DFT results

Ba$_{5}$Bi$_{2}$Te$_{2}$ (R3) | r2SCAN+rVV10 | calculated density: 5.88 g cm⁻³ | signed distance to the hull of all other phases (positive above): 40 meV/atom | cohesive energy of the solid: 3.95 eV per atom
Li$_{2}$N$_{4}$Ta$_{3}$ (P6$_{3}$/mmc) | DFT (r2SCAN) | calculated density: 11.50 g cm⁻³ | signed distance to the hull of all other phases (positive above): 99 meV/atom | cohesive energy of the solid: 6.28 eV per atom | DOS at the Fermi level: 0.36 per eV per atom